Computed values

La2Rh3Ge in R-3m, neutral point defect V_La, 24-atom cell | r2SCAN | D(E) averaged from about 0.4 eV below to about 0.4 eV above E_F 0.492 states/eV per atom
SiGe3O8 in P21212 | PET-OMat-S (machine-learned potential) | volume 15.5 A^3/atom
Sr2VN3 in C2/c, (001) surface, 6.1 Å film | HISS+SOC | calculated minimum direct band gap 3.166 eV
Cr2Se2ClI in Pmm2 | revTPSS | calculated band gap E_g 0.27 eV
CdSnHg2Se4 in Pmn21 | r2SCAN+SOC | average electron effective mass 0.39 m_0
In4Sn5 in I4/mmm, neutral In vacancy, 27-atom cell | r2SCAN | average outward breathing displacement of the defect's nearest neighbours -0.042 angstrom | maximum host-atom displacement 0.253 angstrom
HfTiCu in I4mm | HSE06 | calculated band gap E_g 0.00 eV
CoNi7Ge4 in Pm, neutral point defect V_Ge (site 2 of 4), 24-atom cell | HISS | D(E) averaged from about 0.4 eV below to about 0.4 eV above E_F 0.380 states/eV per atom
Ag3PdAu2Sn8 in Pm | PBEsol+DMFT | largest long-lived d-shell local moment in the paramagnetic state 0.000 μ_B | instantaneous d-shell moment (maximum over sites) 0.699 μ_B | quasiparticle mass enhancement 1/Z 1.002
Cu2In2SiS6 in Cc, neutral point defect V_Cu (site 2 of 2), 44-atom cell, from the pure elements | PBEsol (remark: doubtful) | energy of formation 0.86 eV
SrSiAs2 (110) in I-42d, 10.1 Å film | HSE06 | EA 2.74 eV
In2PSb in I-42d | HSE06 | calculated band gap E_g 0.70 eV